The (010) surface plane of orthorhombic TiSi2 (Fddd, No. 70) (outer planes as cut: Si/Si/Ti/Si at depths of 0.0/0.6/1.4/2.1 Å, axes: 4.8 × 8.3 × 8.5 Å) was studied in rev-vdW-DF2 (remark: not checked against measurements), where its work function equals 4.56 eV. Measurements on TiSi2 (Fddd) find a work function of 3.95 eV.